Simulation summary

3C-SiC (space group F-43m, cubic), F_C, 3C polytype, charge +2, spin 1/2, about C3v symmetry, nucleus: C with 4 Si at 1.87 to 1.89 Å, 4.53 Å from the atom with the most spin, mean of 6 alike
functional: DD-PBE0 on HSE06 geometries
remark: probably depends on the cell's size
¹³C Fermi contact term a: 15.2 MHz
dipolar part of the ¹³C hyperfine interaction, (A∥ − A_iso)/2: 0.16 MHz
Voronoi spin population of the atom: 0.004 electrons